Computed values

compound & system & functional & remark & result \\
\hline
B at the Σ5 (210)[001] symmetric tilt grain boundary in fcc Cu & most stable interstitial site, one solute atom per 0.86 nm² & r2SCAN & this method missed its lab check & segregation energy from an interstitial site in bulk Cu (negative if bound) -1.61 eV \\
O at the Cu(111)‖3C-SiC(111) coincidence interface, SiC being Si-terminated & 0.72 nm² of interface per solute atom, surface cell ratio 13:9, relative rotation 13.9°, residual SiC strain -1.4% / -1.4% & RPBE & not checked against measurements; an idealized interface, with no sites tried inside the SiC & segregation energy from an interstitial site in bulk Cu (negative if bound) (most stable site) -2.52 eV \\
C at the coincidence interface of Cu(111) with Ta-terminated trigonal Ta2N(0001) & most stable interstitial site, one solute atom per 0.72 nm², matched at 13:9 surface cells, rotated by 13.9°, Ta2N strained by -1.2% and -1.2% & r2SCAN & not checked against measurements; an idealized interface, with no sites tried inside the Ta2N & segregation energy from an interstitial site in bulk Cu (negative if bound) -2.02 eV \\
N at the coincidence interface of Cu(111) with Ta-terminated WC-type TaN(0001) & substituting for Cu 0.2 Å from the interface plane, one solute atom per 0.66 nm², matched at 4:3 surface cells, rotated by 30°, TaN strained by -0.6% and -0.6% & r2SCAN & not checked against measurements; an idealized interface, with no sites tried inside the TaN & segregation energy from an interstitial site in bulk Cu (negative if bound) -1.20 eV \\
H solute at the Cu(111)∥BLG coincidence-lattice interface & one solute in every 0.66 nm², 12:13 surface cells coincident, 16.1° twist, graphene lattice strained by -1.5% and -1.5% & r2SCAN+rVV10 & not checked against measurements; an idealized interface, with no sites tried inside the graphene & segregation energy from an interstitial site in bulk Cu (negative if bound) (most stable site) -0.68 eV \\
O at the coincidence interface of Cu(001) with TiN(001) & substituting on the most open Cu site, one solute atom per 0.83 nm², matched at 13:9 surface cells, rotated by 33.7°, TiN strained by 1.5% and 1.5% & r2SCAN & not checked against measurements; an idealized interface, with no sites tried inside the TiN; the solute relaxes over 1 Å off that site & segregation energy from an interstitial site in bulk Cu (negative if bound) -1.45 eV \\
H at the coincidence boundary between Cu (111) and Ti (0001) & lowest-energy interstice, 1 solute/0.66 nm², 4:3 surface cells, 30° twist, -0.6% and -0.6% strain in Ti & r2SCAN & not checked against measurements; an idealized interface, with no sites tried inside the Ti & segregation energy from an interstitial site in bulk Cu (negative if bound) -0.90 eV \\
N at the coincidence interface of Cu(111) with Ru(0001) & one solute atom per 0.72 nm², matched at 13:12 surface cells, rotated by 16.1°, Ru strained by -2.7% and -2.7% & r2SCAN & not checked against measurements; an idealized interface, with no sites tried inside the Ru & segregation energy from an interstitial site in bulk Cu (negative if bound) (most stable site) -1.72 eV \\